1. MgGa9Al2 in P4/mmm: DFT (r2SCAN) small-sphere absorption in water over the 400–700 nm range 2.0 μm²/μm³, small-sphere absorption in water over the 700–1350 nm range 0.53 μm²/μm³
2. calcium scandium tantalum oxide Ca2ScTaO6 in P21/m: hybrid DFT (HSE06) calculated minimum vertical gap between the valence and conduction bands 5.07 eV, calculated fundamental gap including spin–orbit effects 4.94 eV, calculated smallest direct gap including spin–orbit coupling (SOC) 5.00 eV
3. strontium rhodium antimonide SrRhSb2 in Cmcm: r2SCAN+rVV10 Rh 4d orbital occupancy per atom 8.6, occupied Rh 4d band centre relative to EF -2.73 eV, Sb 5s orbital occupancy per atom 1.7, occupied Sb 5s band centre relative to EF -9.81 eV, Sb 5p orbital occupancy per atom 3.7, occupied Sb 5p band centre relative to EF -3.31 eV
4. niobium ruthenium antimonide Nb5Ru6Sb in Immm: DFT (r2SCAN) average partial charge on niobium by Bader partitioning 1.13 e, average partial charge on ruthenium by Bader partitioning -0.98 e, average partial charge on antimony by Bader partitioning 0.22 e
5. Mg2VPd9 in P4/mmm: DFT (r2SCAN) Drude plasma frequency 3.43 eV, rms electron group velocity at EF 2.90 ×10⁵ m/s, figure of merit ρ0λ 14.3 ×10⁻¹⁶ Ω m², lowest plasma frequency ωp 2.23 eV, maximum plasma frequency 3.90 eV, electrical resistivity times electron mean free path (ρ·λ) for transport along the best axis 11.6 ×10⁻¹⁶ Ω m²
6. lithium strontium hafnium chloride Li2SrHfCl8 in P-1: r2SCAN+rVV10 dNN(Li–Cl) 2.32 Å, dNN(Hf–Cl) 2.43 Å, dNN(Sr–Cl) 2.83 Å
7. ordered Hg0.75Cd0.25S in I-42m: r2SCAN+rVV10 m* of holes parallel to the (001) plane 0.76 mₑ, hole effective mass along [001] 0.76 mₑ
8. Co3NiAl4 in P4/mmm: DFT (r2SCAN) small-sphere absorption in water over the 400–700 nm range 20 μm²/μm³, small-sphere absorption in water over the 700–1350 nm range 8.2 μm²/μm³
9. K2(O2)Cl2 in P-3m1: r2SCAN+rVV10 m* of holes parallel to the (001) plane 3.7 mₑ, hole effective mass along [001] 5.3 mₑ
10. intermetallic CrBe12 in I4/mmm: DFT (r2SCAN) interband imaginary permittivity ε″ at 0.5 eV 30, interband imaginary permittivity ε″ at 0.75 eV 24, interband imaginary permittivity ε″ at 1 eV 30, interband imaginary permittivity ε″ at 1.25 eV 26, interband imaginary permittivity ε″ at 1.5 eV 24, interband imaginary permittivity ε″ at 2 eV 16
11. La2Pd2Ge in C2/c: DFT (r2SCAN) colour parameter L* 77, redness (a*) -1, CIE b* 8, CIELAB chroma C* 8
12. calcium lanthanum silver silicide CaLaAgSi3 in Fmmm: DFT (r2SCAN) volume per atom 22.1 Å^3/atom
13. Dy3S2Cl5 in Pnma: DFT (r2SCAN) shear modulus G 19.8 GPa, Young's modulus E 53.1 GPa, Poisson's coefficient ν 0.34, D_calc 5.19 g/cm3, bulk modulus (K) 53.2 GPa, universal anisotropy factor AU 3.4
14. AgC3N2H6S in P-1: r2SCAN+rVV10 bulk modulus divided by modulus of rigidity 2.31, speed of longitudinal sound waves 3.31 km s⁻¹, shear wave velocity 1.73 km s⁻¹, Debye sound velocity vD 1.94 km s⁻¹, ΘD 263 K, minimum phonon thermal conductivity 0.78 W/m·K
15. RbBSe3 in P21/c: r2SCAN+rVV10 Rb 4p orbital occupancy per atom 6.0, barycentre of the filled part of the Rb 4p band referenced to the valence band edge Ev -11.06 eV, B 2p orbital occupancy per atom 2.3, Se 4p orbital occupancy per atom 4.3, barycentre of the filled part of the Se 4p band referenced to the valence band edge Ev -2.90 eV
16. intermetallic HfTa4Mo5 in P4/mmm: DFT (r2SCAN) orbital-resolved DOS at EF for Hf 5d (eV⁻¹ per Hf atom) 0.81, orbital-resolved DOS at EF for Ta 5d (eV⁻¹ per Ta atom) 0.48, orbital-resolved DOS at EF for Mo 4d (eV⁻¹ per Mo atom) 0.94
17. intermetallic Zr3CoAl3Sn2 in P-62m: DFT (r2SCAN) Sn 5s orbital occupancy per atom 1.2, occupied Sn 5s band centre relative to EF -8.49 eV, Sn 5p orbital occupancy per atom 3.0, occupied Sn 5p band centre relative to EF -3.33 eV
18. YIn3S6 in P21/m: DFT (r2SCAN) electron effective mass m* 0.24 mₑ
19. intermetallic Ba2PtZn7 in P-4m2: DFT (r2SCAN) interband imaginary permittivity ε″ at 3 eV 6.8, interband imaginary permittivity ε″ at 5 eV 4.9
20. lanthanum scandium silicide La2ScSi2 in P4/mbm: DFT (r2SCAN) spectral reflectance R(λ) at 450 nm 44 %, spectral reflectance R(λ) at 550 nm 51 %, spectral reflectance R(λ) at 633 nm 51 %, spectral reflectance R(λ) at 650 nm 50 %
21. barium lead sulfide BaPb4S5 in Immm: r2SCAN+rVV10 calculated minimum vertical gap between the valence and conduction bands 1.34 eV, calculated fundamental gap including spin–orbit effects 0.72 eV
22. CsC2AsH6Se2 in C2/c: DFT (r2SCAN) Vzz(As) 4.72 ×10²¹ V/m², η of the EFG at As 0.66, As NQCC (absolute value) 35.5 MHz, highest NQR transition frequency for As 19.0 MHz, Vzz(Se) 54.0 ×10²¹ V/m², η of the EFG at Se 0.03
23. intermetallic Sc4Ru2Cu in R-3m: DFT (r2SCAN) shear modulus G 33.0 GPa, Young's modulus E 89.8 GPa, Poisson's coefficient ν 0.36, D_calc 5.75 g/cm3, bulk modulus (K) 108 GPa, universal anisotropy factor AU 0.75
24. NaBiIn2Cl6 in P21/c: r2SCAN+rVV10 Vzz(Na) 0.22 ×10²¹ V/m², η of the EFG at Na 0.64, Na NQCC (absolute value) 0.550 MHz, highest NQR transition frequency for Na 0.293 MHz, Vzz(Bi) 3.53 ×10²¹ V/m², η of the EFG at Bi 0.71